Compound	Case	Functional	Remark	Initial-state part of the Cl 2p3/2 shift (relative to Cl bonded to Ta in gaseous TaCl5, a mean over 5 such atoms, after adding the adsorbate-free surface's work function) [eV]
adsorbate-free Rh(111)	Cl atom (bonded to Ta) of intact adsorbed TaCl5, 1.01 nm⁻² coverage	r2SCAN ΔSCF on r2SCAN+rVV10 geometries	not checked against measurements	-1.15